Simulation summary

[r2SCAN] Cr3Rh (Pm-3n): bulk modulus = 120 GPa
[r2SCAN] Ca3Cu2O5 (Immm): bulk modulus = 129 GPa
[r2SCAN] ordered Sc2ZnGa0.5Al0.5 (R-3m): bulk modulus = 84 GPa
[r2SCAN] La4Pd12Zn (Im-3m): bulk modulus = 120 GPa
[r2SCAN] Hf6AlN (R-3): bulk modulus = 131 GPa
[r2SCAN] Ba8Ag5Au (I-4): bulk modulus = 19 GPa
[r2SCAN+rVV10] Ba4Sb2O (I4mm): bulk modulus = 37 GPa
[r2SCAN] Fe2RhAl4 (P2/m): bulk modulus = 133 GPa
[r2SCAN] Y8CN3S4 (R-3m): bulk modulus = 122 GPa
[r2SCAN] Hf2Ti3In3 (Immm): bulk modulus = 102 GPa
[r2SCAN+rVV10] Cs3NbTe2S2 (Fmm2): bulk modulus = 14 GPa
[r2SCAN+rVV10] Ag2HgGeTe3Se (Cm): bulk modulus = 38 GPa
[r2SCAN] Sr2Cu2CoO2Se2 (I4/mmm): bulk modulus = 84 GPa
[r2SCAN] silver selenate (Fddd): bulk modulus = 63 GPa
[r2SCAN] Mg2TiRh4In (P4/mmm): bulk modulus = 165 GPa
[r2SCAN+rVV10] ordered BaTe0.8S0.2 (Immm): bulk modulus = 34 GPa
[r2SCAN] Hf3Ru2Ir (P4/mmm): bulk modulus = 212 GPa
[r2SCAN+rVV10] Ba4SnSbO (Cmcm): bulk modulus = 33 GPa
[r2SCAN] Zr8CO3 (C2/m): bulk modulus = 161 GPa
[r2SCAN+rVV10] C14H24Cu2O18 (P-1): bulk modulus = 23 GPa
[r2SCAN+rVV10] ZrNbTe3 (C2/m): bulk modulus = 80 GPa
[r2SCAN] Sc4WRu5 (P4/mmm): bulk modulus = 171 GPa
[r2SCAN] Sc4CBiSb (Cmcm): bulk modulus = 78 GPa
[r2SCAN] ZrTi2NiPd3As4 (Pm): bulk modulus = 138 GPa
[r2SCAN] LaPdAl2Ge (I4mm): bulk modulus = 95 GPa
[r2SCAN] Hf4GaGeC2 (P-6m2): bulk modulus = 157 GPa
[r2SCAN] ZnIrTeO6 (P-31c): bulk modulus = 146 GPa
[r2SCAN] Mg2Zn3Ga3 (Pmmm): bulk modulus = 66 GPa
[r2SCAN] Zr2MoAl (P4/mmm): bulk modulus = 128 GPa
[r2SCAN] LaIrPt (Imma): bulk modulus = 130 GPa
[r2SCAN] PtCu3 (I4/mmm): bulk modulus = 189 GPa
[r2SCAN] SrLaRh4 (F-43m): bulk modulus = 132 GPa